Simulation summary

1. amorphous HfO2 surface model (OH coverage = 6.7 nm⁻²), band of the O-H stretch of weakly hydrogen-bonded OH bonded to two Hf (the higher in wavenumber of 2 such; 2 modes per cell) at the reacting site before the step O-H* + O-HfCl3* → (O)2HfCl2* + HCl (earlier: HfCl4 binds at O-H and loses Cl as HCl), 1.2 nm² cell: rev-vdW-DF2 (remark: not checked against measurements; one small patch, and a learned potential made the glass) infrared intensity (per cell, field normal to the surface) 49 km/mol
2. amorphous SiO2 surface model (OH coverage = 4.1 nm⁻²), band of the antisymmetric Si-O stretch of O bonded to two Si (one mode per cell) at the reacting site after the step O-H* + SiMe3(NEt2) → O-SiMe2(NEt2)* + CH4, 1.5 nm² cell: r2SCAN+rVV10 (remark: not checked against measurements; one small patch, and a learned potential made the glass; the product may have lower forms) infrared intensity (per cell, field normal to the surface) 300 km/mol
3. pristine Mo(110) slab, band of the antisymmetric N-H stretch of NH2 bonded to Mo and N (one mode per cell) at the reacting site after the step N2H4 → NHNH2* + H* (N2H4 dissociates at a bond to H), 1.1 nm² cell: r2SCAN+rVV10 (remark: not checked against measurements; the product may have lower forms) infrared intensity (per cell, field normal to the surface) 0.0 km/mol
4. amorphous InGaZnO4 surface model (OH coverage = 6.9 nm⁻²), band of the bend of OH bonded to In and Zn (the higher in wavenumber of 2 such; one mode per cell) at the reacting site before the step O-H* + AlMe3 → O-AlMe2* + CH4, 1.2 nm² cell: r2SCAN+rVV10 (remark: not checked against measurements; one small patch, and a learned potential made the glass) infrared intensity (per cell, field normal to the surface) 1.9 km/mol
5. dimerized Si(100)-(2×1) slab with one Si–OH and one Si–H bond per dimer (all Si–OH on the same side of the row), band of the bend of SiH bonded to three Si (2 modes per cell) at the reacting site after the step O-H* + HfCl4 → O-HfCl3* + HCl, 1.2 nm² cell: rev-vdW-DF2 (remark: not checked against measurements; the product may have lower forms) infrared intensity (per cell, field normal to the surface) 1.0 km/mol
6. (0001)-oriented β-Si3N4 with 6.0 NH2 and 6.0 NH surface species per nm², band of the N-H stretch of weakly hydrogen-bonded NH2 bonded to Si (one mode per cell) at the reacting site before the step N-HfCl2(NH2)* + NH3 → N-HfCl(NH2)2* + HCl (earlier: HfCl4 binds at N-H and loses Cl as HCl, then NH3 replaces the grafted group's Cl with NH2, releasing HCl), 1.5 nm² cell: r2SCAN+rVV10 (remark: not checked against measurements) infrared intensity (per cell, field normal to the surface) 14 km/mol
7. O/Ru(0001) at θ = 1/4 ML, hcp hollow sites, (2×2), band of the symmetric C-H stretch of CH2 bonded to C and Zn (mixed with the C-H stretch of CH3 bonded to C; one mode per cell) at the reacting site after the step ZnEt2 → ZnEt* + Et*, 1.0 nm² cell: GGA-PBEsol (remark: not checked against measurements; the product may have lower forms) infrared intensity (per cell, field normal to the surface) 2.2 km/mol